N12 gives neutral He<sub>i</sub> in tetragonal MgY<sub>2</sub>Rh [P4/mmm] (32-atom cell) a density of states N(E) averaged over approximately E<sub>F</sub> ± 0.4 eV of 0.771 states/eV per atom.

HISS gives neutral V<sub>Pd</sub> in monoclinic Sc<sub>2</sub>PdZn<sub>5</sub> [P2<sub>1</sub>/m] (32-atom cell) a density of states N(E) averaged over approximately E<sub>F</sub> ± 0.4 eV of 0.324 states/eV per atom.

DFT (PBEsol) predicts that Pt substituting for Ga in D019 Fe3Ga [P63/mmc] (1 in 6) has a density of states N(E) averaged over approximately E<sub>F</sub> ± 0.4 eV of 1.016 states/eV per atom, a near-E<sub>F</sub> spin polarization of 10.23 %, a total spin magnetic moment of the cell of 35.06 Bohr magnetons and a maximum atom-resolved spin moment of 2.096 Bohr magnetons.

N12 predicts that hexagonal Ta<sub>3</sub>B<sub>2</sub>As [P6<sub>3</sub>/mmc] has a density of states N(E) averaged over approximately E<sub>F</sub> ± 0.4 eV of 0.221 states/eV per atom.

DFT (PBEsol) predicts that neutral Pt<sub>i</sub> in trigonal Mg<sub>3</sub>Y<sub>3</sub>PtCuAl [P3] (27-atom cell) has a density of states N(E) averaged over approximately E<sub>F</sub> ± 0.4 eV of 0.654 states/eV per atom.

hybrid DFT (HSE06) predicts that orthorhombic MgLa<sub>2</sub>Pt<sub>3</sub>Zn<sub>4</sub> [C222] has a density of states N(E) averaged over approximately E<sub>F</sub> ± 0.4 eV of 0.432 states/eV per atom.

DFT (PBEsol) gives a neutral H interstitial in Zr4V4RuNi3 [Amm2] (36-atom cell) a density of states N(E) averaged over approximately E<sub>F</sub> ± 0.4 eV of 1.053 states/eV per atom.

BLYP gives a neutral Zn vacancy (site 3 of 3) in La2CuZn4Al3 [P-4m2] (30-atom cell) a density of states N(E) averaged over approximately E<sub>F</sub> ± 0.4 eV of 0.542 states/eV per atom.

hybrid DFT (HSE06) gives trigonal TaTi<sub>5</sub>C<sub>4</sub>Si<sub>2</sub> [P-3m1] a density of states N(E) averaged over approximately E<sub>F</sub> ± 0.4 eV of 0.255 states/eV per atom.

hybrid DFT (HSE06) predicts that Pt substituting for Ir in TaMoIr2 [P4/mmm] (1 in 16) has a density of states N(E) averaged over approximately E<sub>F</sub> ± 0.4 eV of 0.531 states/eV per atom.

hybrid DFT (HSE06) predicts that Hf2PdAu3 [P4mm] has a density of states N(E) averaged over approximately E<sub>F</sub> ± 0.4 eV of 0.198 states/eV per atom.

rMS-RPBEl predicts that W<sub>Al</sub> (site 2 of 2) in D022 vanadium trialuminide [I4/mmm] (6.67% W) has a density of states N(E) averaged over approximately E<sub>F</sub> ± 0.4 eV of 0.467 states/eV per atom.

hybrid DFT (HSE06) predicts that a neutral Nb-on-Rh antisite (site 4 of 4) in ScNb2Rh9 [P4/mmm] (48-atom cell) has a density of states N(E) averaged over approximately E<sub>F</sub> ± 0.4 eV of 0.473 states/eV per atom.

hybrid DFT (HSE06) predicts that a neutral Fe vacancy (next to 4 B, 10 Fe and 1 Mn) in MnFe6CoB4 [Cmm2] (36-atom cell) has a density of states N(E) averaged over approximately E<sub>F</sub> ± 0.4 eV of 0.255 states/eV per atom, a near-E<sub>F</sub> spin polarization of -15.69 %, a total spin magnetic moment of the cell of 57.41 Bohr magnetons and a maximum atom-resolved spin moment of 3.439 Bohr magnetons.

vdW-DF-cx gives V substituting for Mo (next to 6 Se) in NbMo3Se4Te4 [P3m1] (1 in 9) a density of states N(E) averaged over approximately E<sub>F</sub> ± 0.4 eV of 0.442 states/eV per atom.

hybrid DFT (HSE06) predicts that Si<sub>Ge</sub> in hexagonal BaGaGe [P6<sub>3</sub>/mmc] (6.25% Si) has a density of states N(E) averaged over approximately E<sub>F</sub> ± 0.4 eV of 0.370 states/eV per atom.

rVV10 gives neutral Sn<sub>S</sub> (next to 1 Pt and 2 Sn) in monoclinic SnPtS<sub>2</sub>Te<sub>2</sub> [Pm] (24-atom cell) a density of states N(E) averaged over approximately E<sub>F</sub> ± 0.4 eV of 0.381 states/eV per atom.

MS1 predicts that rhombohedral HfZrCS [R3m] has a density of states N(E) averaged over approximately E<sub>F</sub> ± 0.4 eV of 0.165 states/eV per atom.

DFT (r2SCAN) predicts that hexagonal LaNi<sub>2</sub>Al<sub>3</sub> [P6/mmm] has a density of states N(E) averaged over approximately E<sub>F</sub> ± 0.4 eV of 0.626 states/eV per atom.

GFN1-xTB (tight binding) gives Sc<sub>Nb</sub> in 1T-niobium diselenide (11.1% Sc) (remark: doubtful: it relaxed to a cell whose proportions differ from the given one's by over 8%) a density of states N(E) averaged over approximately E<sub>F</sub> ± 0.4 eV of 1.044 states/eV per atom.

r2SCAN+SOC predicts that monoclinic Y<sub>6</sub>AsS<sub>5</sub> [C2/m] has a density of states N(E) averaged over approximately E<sub>F</sub> ± 0.4 eV of 0.397 states/eV per atom.

DFT (r2SCAN) gives Zn<sub>Al</sub> in cubic Sc<sub>6</sub>Al<sub>2</sub>CO [Fm-3m] (1 in 8) a density of states N(E) averaged over approximately E<sub>F</sub> ± 0.4 eV of 0.427 states/eV per atom.

HISS gives orthorhombic Ta<sub>3</sub>MoAsP<sub>3</sub> [Amm2] a density of states N(E) averaged over approximately E<sub>F</sub> ± 0.4 eV of 0.266 states/eV per atom.

WC predicts that Fe<sub>Mn</sub> (next to 1 Ag, 5 Mn and 8 Pd) in tetragonal Mn<sub>4</sub>Pd<sub>5</sub>Ag [P4/mmm] (25% Fe) (remark: not the ground state) has a density of states N(E) averaged over approximately E<sub>F</sub> ± 0.4 eV of 0.623 states/eV per atom, a near-E<sub>F</sub> spin polarization of -50.68 %, a total spin magnetic moment of the cell of 16.82 Bohr magnetons and a maximum atom-resolved spin moment of 3.956 Bohr magnetons.